DFT results

[SevenNet-0 (machine-learned potential)] TaRhRu2 [P4/mmm]: mean atomic volume = 14.9 Å^3/atom
[LDA] MnFeSSe, freestanding sheet, +2.4% in-plane uniaxial strain perpendicular to the shortest lattice vector, other dimensions fixed (remark: doubtful): E_vac − EF = 4.73 eV
[PBEsol] Al4SeS3 [Pm]: D_calc = 2.502 g/cm3, nearest-neighbor distance averaged over all atoms = 2.319 Å, unit cell dimension a = 5.494 Å, lattice parameter b = 3.649 Å, c-axis lattice parameter = 9.370 Å, lattice angle β of the conventional cell = 90.70 degrees
[PBEsol] Pt5Pd3Si8 [Pm], pressurized to 4.5 GPa: maximum first-shell bond length around palladium = 2.865 Å, volumetric strain = -2.259 %